When Al<sub>4</sub>GeO<sub>4</sub> (Cmc2<sub>1</sub>) is calculated with r2SCAN meta-GGA, the formation energy is -2.3 eV per atom. We ran GGA-PBEsol on CaZrTi<sub>2</sub>O<sub>7</sub> (C2) and found that its harmonic mean of the directional hole effective masses is 1.974 mₑ. When Zr<sub>4</sub>P<sub>3</sub>O (Cmmm) is calculated with DFT-LDA, the computed energy gap is 0.0 eV. We ran Stillinger-Weber (force field) on Zn<sub>7</sub>S<sub>3</sub>Se<sub>4</sub> (Imm2) (-1% biaxial strain in the (001) plane) and found that its E<sub>strain</sub> is 1.574 meV/atom and its average in-plane stress (tensile positive) is -1.171 GPa.